DFT results

CuMnSe2 [I-42d] / DFT-r2SCAN / rigidity modulus: 12 GPa / elastic modulus: 35 GPa
CsTi2Ir8Sb2 [P4/mmm] / DFT-r2SCAN / total magnetic moment per atom: 0.00 μB/atom
orthorhombic LiMnPO₄ [Imma] / r2SCAN+U / K0: 137 GPa
Ta3GaC2 [P63/mmc] / DFT-r2SCAN / K0: 244 GPa
tetragonal AgMgCdAlS₄ [I-4] / DFT-HSE06 / calculated energy band gap: 2.94 eV
FrAc2SbTe2 [P63/mmc] / DFT-HSE06 / calculated energy band gap: 1.27 eV
cubic ScHf₇Au₈In₈ [F-43m] / DFT-r2SCAN / rigidity modulus: 48 GPa / elastic modulus: 127 GPa
Pb3BiTe4 [Pm-3m] / DFT-r2SCAN / ΔHf: -0.38 eV/atom
CsLiCa2Tc2O10 [P4/nmm] / DFT-HSE06 / calculated energy band gap: 2.22 eV
monoclinic SnTe₃ [P2₁] / DFT-r2SCAN / ΔHf: -0.08 eV/atom
orthorhombic CrO(PO₄) [Pnma] / DFT-r2SCAN / mean atomic volume: 12.0 Å³/atom
tetragonal YNiP₂ [I-4m2], (116) face, NSP calculation / DFT-r2SCAN / surface energy σ: 1.40 J/m^2
Ba2Ca3Si2N6 [P-1] / r2SCAN+U ΔSCF, scaled to measurement / estimated lowest 4f→5d absorption energy of Ce³⁺: 1.65 eV
tetragonal V₂O₅ [P4₂/m] / r2SCAN+U+rVV10 / K0: 83 GPa; vs experimental value: V2O5 (Pmmn): bulk modulus = 50 GPa
tetragonal YFe₁₁Si [P4/nmm] / DFT-r2SCAN / largest atomic magnetic moment: 2.83 μ_B / magnetic polarization J: 1.94 T / magnitude of the spin polarisation of the Fermi-level density of states: 42 % / min(E_non-FM) − EFM: 45 meV per magnetic atom
rhombohedral BiSiTe₃ [R-3] / r2SCAN+rVV10 / mean atomic volume: 33.6 Å³/atom
hexagonal Zn₃Be₄O₇ [P6₃] / DFT-r2SCAN / mean atomic volume: 8.7 Å³/atom
YBiO4 [P2/c] / r2SCAN+rVV10 / mean atomic volume: 13.0 Å³/atom
NaH2S3 [P1] / r2SCAN+rVV10 / total magnetic moment per atom: 0.00 μB/atom
triclinic Pb₂Hf₄O₁₁ [P-1] / DFT-r2SCAN / total magnetic moment per atom: 0.00 μB/atom
monoclinic W₂CoIr₃ [P2₁/m] / DFT-r2SCAN / mean atomic volume: 14.1 Å³/atom
monoclinic Li₄ZnWO₆ [C2/m], (010) face / DFT-r2SCAN / surface energy σ: 0.70 J/m^2
rhombohedral Na₆Ba₂SrTe₆ [R-3] / DFT-PBEsol / mean atomic volume: 34.8 Å³/atom
Ba2IrO6 [Fm-3m] / DFT-r2SCAN / largest atomic magnetic moment: 0.30 μ_B / magnetic polarization J: 0.07 T / magnitude of the spin polarisation of the Fermi-level density of states: 62 % / min(E_non-FM) − EFM: 7 meV per magnetic atom